{"compound": "Ag1 Cl6 Fr2 Sc1(110) surface", "space_group": "Fm-3m, No. 225", "system": "14.7 Å thick film", "method": "DFT-PBEsol", "ionization energy [eV]": 6.6}
{"compound": "Mg3Zn4O7", "space_group": "C2", "method": "DFT-r2SCAN", "cell parameter a [Å]": 10.14, "b [Å]": 4.562, "c lattice constant [Å]": 7.226}
{"compound": "Ag4 Mg1 Pd5(110) surface", "space_group": "P4/mmm, No. 123", "system": "6.7 Å thick film", "method": "r2SCAN+SOC", "remark": "doubtful: it includes the strain energy of another functional's geometry", "surface energy γ [J m⁻²]": 1.3}
{"compound": "Ge3 Ni4 Y2 Zn1", "space_group": "C222, No. 21", "method": "DFT-r2SCAN", "cell parameter a [Å]": 5.694, "b [Å]": 5.699, "c lattice constant [Å]": 9.682}
{"compound": "Y1 Zn2 Zr1", "space_group": "P4/mmm, No. 123", "method": "DFT-PBEsol", "C13 [GPa]": 74.69, "C33 [GPa]": 117.4, "C44 [GPa]": 56.72, "Poisson's ratio (Voigt–Reuss–Hill average)": 0.315, "polycrystalline longitudinal sound velocity [km/s]": 4.580, "transverse sound velocity vt of the polycrystalline aggregate [km/s]": 2.382}
{"compound": "Ra2 Sn1(111) surface", "space_group": "Fm-3m, No. 225", "system": "9.8 Å thick film", "method": "DFT-PBEsol", "surface energy γ [J m⁻²]": 0.3}
{"compound": "Cr1 Ir4", "space_group": "I4/m, No. 87", "method": "DFT-HSE06", "calculated E_gap [eV]": 0.0}
{"compound": "ordered MgGa1.5Al0.5O4", "space_group": "C2/m, No. 12", "system": "neutral vacant magnesium site, 28 atoms/cell", "method": "r2SCAN+SOC", "total spin magnetic moment of the cell [μ_B]": 2, "highest spin magnetic moment among all atomic sites [μ_B]": 0.374, "magnitude of the largest atomic orbital magnetic moment [μ_B]": 0.003}
{"compound": "In1 O14 Sc3 Si4", "space_group": "R-3m, No. 166", "method": "DFT-HSE06", "remark": "doubtful: it includes the strain energy of another functional's geometry", "E_mix (ref. In2Si2O7 and Sc2Si2O7, both Fd-3m) [meV atom⁻¹]": 7.7}
{"compound": "Bi1 Sb1 Se2 Te1", "space_group": "P2_1/m, No. 11", "method": "rVV10", "remark": "doubtful: the gap is so narrow that the bands may be inverted", "electron effective mass [m₀]": 0.11}
{"compound": "Ga1 Pd2 Sc2", "space_group": "Immm, No. 71", "system": "neutral vacant palladium site, 30 atoms/cell", "method": "DFT-r2SCAN", "average outward displacement of the defect's nearest neighbors [Å]": -0.047, "maximum change in position of a host atom [Å]": 0.318}
{"compound": "MgBiO3", "space_group": "R3", "system": "Na substituting for Mg (site 2 of 2), 1 in 8", "method": "DFT (LDA)", "remark": "doubtful: it includes the strain energy of another functional's geometry", "substitutional energy [eV]": 3.5}
{"compound": "MgCd4O5", "space_group": "I4/m", "method": "DFT-HSE06", "calculated direct band gap [eV]": 2.610}
{"compound": "Ag1 Cu1 Hf1 P2", "space_group": "Cm, No. 8", "method": "DFT-PBEsol", "DOS near EF (about ±0.4 eV) [states/eV per atom]": 0.145, "E_mix (ref. Cu2HfP2 and Ag2HfP2, both P-3m1) [meV atom⁻¹]": 36.65}
{"compound": "MgSnN2", "space_group": "Pna21", "system": "(100) surface, 8.9 Å film", "method": "HISS", "remark": "doubtful: it includes the strain energy of another functional's geometry", "surface energy γ [J m⁻²]": 1.9}
{"compound": "Au1 K1 P1 Rb1", "space_group": "Amm2, No. 38", "system": "neutral potassium self-interstitial, 32-atom simulation cell, with respect to the elemental phases", "method": "DFT-r2SCAN", "remark": "doubtful", "formation enthalpy [eV]": 2.1}
{"compound": "Ag8 Y3", "system": "film, in (001) orientation,, parent-cubic {210} orientation, thickness of about 11 Å, with replacement of the outermost silver by gold", "method": "DFT-r2SCAN", "DOS near EF (about ±0.2 eV) [states/eV per atom]": 0.607}
{"compound": "Ba1 Na2 Se4 Si1(100) surface", "space_group": "I-42m, No. 121", "system": "3.7 Å thick film", "method": "DFT-r2SCAN", "E_vac − E_CBM [eV]": 3.4}
{"compound": "Al3 Hf1 Zr12", "space_group": "P4/mmm, No. 123", "system": "neutral vacant zirconium site (site 1 of 5), 32 atoms/cell", "method": "DFT-HSE06", "DOS near EF (about ±0.4 eV) [states/eV per atom]": 0.820}
{"compound": "Cu2 Hg1 Se3 Sn1 Te1", "space_group": "Cm, No. 8", "system": "neutral mercury-on-tin antisite, 32-atom simulation cell, with respect to the elemental phases", "method": "DFT-PBEsol", "formation enthalpy [eV]": 0.8}
{"compound": "In1 N1 Sr1", "space_group": "P4/nmm, No. 129", "method": "DFT-r2SCAN", "cell volume per atom [Å³/atom]": 21}
{"compound": "Co1 Mg1 O3(0001) surface", "space_group": "R-3, No. 148", "system": "18.0 Å thick film", "method": "PET-OMat-S (machine-learned potential)", "surface energy γ [J m⁻²]": 0.8}
{"compound": "RhTeCl", "space_group": "C2/m", "system": "sheet, 1 layer", "method": "HSEsol", "ionization energy [eV]": 6.4}
{"compound": "Ruddlesden–Popper Ba3Sn2O7", "method": "N12-SX", "calculated largest energy gap near the Fermi level [eV]": 3.683, "calculated gap between the highest occupied and lowest unoccupied levels [eV]": 3.683}